First-principles data

Calculations on the reaction Hf(NEtMe)4 → C12H31HfN4* + H* (by C-H scission; Hf(NEtMe)4 = tetrakis(ethylmethylamido)hafnium) at a full inhibitor layer of bis(dimethylamino)dimethylsilane (bound by SiMe2(NMe2)2 → SiC6H17N2* + ½ H2; 1.9 per nm²) on clean (0001) facet of Ru (1.57 nm² of surface per supercell) with r2SCAN+rVV10 (remark: not checked against measurements; the inhibitors move aside, over an unknown barrier) yield a transition-state level, with the zero of energy at the separated reactants of 0.42 eV, an activation barrier from the adsorbed state of 1.25 eV, a transition-state energy difference between the inhibited and uninhibited surfaces (inhibited − uninhibited, each at its best site) of 3.88 eV and a reaction energy from the separated reactants to the adsorbed products of -0.38 eV.
With HSE06, we obtain for hexagonal La$_{10}$Si$_{8}$O$_{3}$ [P6/mmm, no. 191] (r²SCAN geometry) a ρ₀λ product along a (constant mean free path approximation) of 41.6 ×10⁻¹⁶ Ω m², a ρλ along the c axis at constant λ of 33.2 ×10⁻¹⁶ Ω m² and a ρλ product (constant mean free path, from the direction-averaged conductivity) of 38.4 ×10⁻¹⁶ Ω m².